Computed values

LDA predicts that an ordered CeSi0.5Ge0.5(100) slab (Pmn21, no. 31) (3.9 Å thick film) has a net spin moment of 0.50 μ_B/atom.

PBE predicts that an isolated sheet of SnSSe has an a-axis length of 3.785 Å and a vertical distance between the top and bottom atoms of 3.074 Å.

HSE06+D3(BJ) predicts that Ga5InAs6 (P3m1) has a computed widest DOS gap near the Fermi level E_F of 0.880 eV and a computed E_LUMO − E_HOMO of 0.880 eV.

MACE-MPA-0 (machine-learned potential) gives an ordered Hf0.5Zr0.5O2(001) slab (P21, no. 4) (15.9 Å thick film) (remark: doubtful: the cells may differ in a second way, such as a distortion that only some of them made, so their differences needn't come from the stated change) a γ_surf of 2.25 J/m².

r²SCAN predicts that a neutral O interstitial in ScNbC2 (R-3m) (28-atom cell, from the pure elements) has an E_f of 0.21 eV.

PET-OMAD-S (machine-learned potential) predicts that In4B2AsP5 (Cm) has a B_0 of 81 GPa.

PBE predicts that CeSi (Pnma, no. 62) has a computed band-gap energy of 0.00 eV. In experiments on CeSi (Pnma), the band gap is 0 eV (FeB type, a metal, no gap).

SevenNet-0 (machine-learned potential) predicts that an iron atom occupying a niobium lattice site in WNbS3Te (P3m1, no. 156) (1-in-4 replacement) (remark: doubtful: it includes the strain energy of another functional's geometry) has a ΔE_sub of 0.88 eV.